Simulation summary

| Formula | Symmetry | System | Theory | Result |
|---|---|---|---|---|
| W2RuCo5 | Amm2 | +3% uniaxial strain along [010] | DFT-LDA | average DOS within approximately ±0.2 eV of the Fermi level 0.927 states/eV per atom; strain energy 13.41 meV atom⁻¹; longitudinal stress in uniaxial tension (+) or compression (−) 11.75 GPa |
| CuV2O6 | P-1 | - | PBEsol+DMFT | theoretical VBM–CBM gap 2.17 eV |
| BiGa<sub>2</sub>FeO<sub>6</sub> | R3 | on the lattice of BiIn2FeO6 | TASK | largest local magnetic moment (spin contribution) 4.199 Bohr magnetons |
| Au2CdGeS4 | I-42m | - | GGA-PBEsol | average volume per atom 22.3 Å^3/atom |